When Pd5Cu2In [P4/mmm] is calculated with DFT-r2SCAN, the electron-phonon resistivity at 300 K is 6.7 μΩ-cm.
We ran r2SCAN+rVV10 on NaScSe$_2$ [P3m1, #156] and found that its density ρ is 3.73 g cm⁻³, its E$_{hull}$ (compound itself excluded from the hull) is 99 meV atom⁻¹ and its cohesive energy is 4.44 eV per atom.
When KLiZnS$_2$ [I-4m2, #119] is calculated with DFT-r2SCAN, the E$_{form}$ is -1.32 eV per atom.
We ran DFT-HSE06 on half-Heusler ZrNiGe [F-43m, #216] and found that its magnetic moment per atom is 0.00 μB per atom.